When Ni2O(CN2) [P-6m2] is calculated with r2SCAN+rVV10, the volumetric mass density is 5.17 g/cc, the formation energy ΔE$_{cp}$ relative to the most competing phases is 55 meV atom⁻¹ and the energy of cohesion is 5.36 eV per atom.

When LiBeAlO$_3$ [P6$_3$mc] is calculated with DFT-r2SCAN, the formation enthalpy is -2.9 eV per atom.

When ordered Cs$_{0.8}$K$_{0.2}$Br [R-3m] is calculated with DFT-r2SCAN, the magnetic moment per atom is 0.0 μB/atom.

When Lu2SnTe4 [C2/m] is calculated with r2SCAN+rVV10, the volumetric mass density is 6.98 g/cc, the formation energy ΔE$_{cp}$ relative to the most competing phases is 37 meV atom⁻¹ and the energy of cohesion is 4.39 eV per atom.

When LuAc$_2$WO$_6$ [P2$_1$/c] is calculated with r2SCAN+U, the volumetric mass density is 10.24 g/cc.

When ZnSi3C2N2 [P-4m2] is calculated with DFT-r2SCAN, the volumetric mass density is 4.08 g/cc, the formation energy ΔE$_{cp}$ relative to the most competing phases is 104 meV atom⁻¹ and the energy of cohesion is 5.61 eV per atom.

We ran DFT-r2SCAN on La$_2$Dy$_4$O$_9$ [Cm] and found that its formation enthalpy is -3.8 eV per atom.

We ran DFT-r2SCAN on EuGa$_2$ [Cmmm] and found that its maximum on-site magnetic moment is 6.83 μ_B, its magnetisation μ$_{0M}$ is 1.23 T, its absolute value of the spin polarization at E$_F$ is 80 % and its E(lowest non-FM order) − E(FM) is 17 meV per magnetic atom.

We ran DFT-HSE06 on α-manganese monotelluride and found that its calculated smallest valence-to-conduction band separation at the same k-point is 2.14 eV. In the lab, it shows a smallest direct gap of 1.3 eV (NiAs type, approximate).

We ran DFT-PBE on Ti2TaTe2 [I4/mmm] and found that its cell volume per atom is 23 Å^3/atom.

When KTaTe$_3$ [P6$_3$/mmc] is calculated with r2SCAN+rVV10, the volumetric mass density is 6.02 g/cc, the formation energy ΔE$_{cp}$ relative to the most competing phases is 41 meV atom⁻¹, the energy of cohesion is 3.99 eV per atom and the total density of states (TDOS) at E$_F$ is 0.40 per eV per atom.

When CsLu$_3$As$_2$Se$_2$ [R-3m] (gap: HSE06, wavelength: 800, thickness: 500) is calculated with r2SCAN+rVV10 with independent particles and HSE06's gap, at 800 nm, the index of refraction at λ = 800 nm (if hν is below the direct bandgap) is 3.31 and the Δn at 800 nm (for hν < direct E$_g$) is 0.265.

When TiBAsO6 [Fdd2] is calculated with DFT-HSE06, the calculated energy band gap is 5.5 eV.

When NaOsAsO$_6$ [P312] is calculated with DFT-r2SCAN, the maximum on-site magnetic moment is 0.75 μ_B and the magnetisation μ$_{0M}$ is 0.00 T.

When NaLa$_6$FeI$_{12}$ [R-3] is calculated with r2SCAN+rVV10, the current spin polarization along the optimal direction is 0.0 %, the maximum altermagnetic spin splitting is 0.00 eV and the avg. altermagnetic splitting ΔE$_{avg}$ is 0.000 eV.

We ran DFT-r2SCAN on K2MnIO6 [I4/mmm] and found that its cell volume per atom is 12 Å^3/atom.